First-principles data

[r²SCAN] barium pyrovanadate in P-1, triclinic, O(1s) photoemission peak, reference: IrO2, in space group 136: binding energy relative to the valence band maximum = 527.86 eV, ΔBE = -2.14 eV, initial-state shift = -3.56 eV, BE shift due to core-hole screening = 1.42 eV
[HSE06] ordered ZnSe0.25S0.75 in P-43m, cubic, Zn(2p3/2) photoemission peak: binding energy relative to the valence band maximum = 1018.02 eV
[HSE06] MgB2C2 in Cmce, Mg 2p3/2 core level: binding energy relative to the valence band maximum = 49.57 eV
[HSE06] zircon (ZrSiO4), O(1s) photoemission peak: binding energy relative to the valence band maximum = 527.03 eV